Simulation summary

Ca3Y2Te3Se2 (R3m) by r2SCAN+rVV10 (remark: only rough, in a semimetal) -> intermediate principal plasma energy normalized to the largest 1
Li4ZrGa6Al9 (R-3m) by r2SCAN -> intermediate principal plasma energy normalized to the largest 1, planar-surface α_s 23 %, visible light transmittance of a film 10 nm thick 11 %, plasmonic figure of merit −ε′/ε″ at 532 nm 0.80, spectral reflectance at 532 nm 75 %, absolute reflectance anisotropy between polarizations at 532 nm 0 points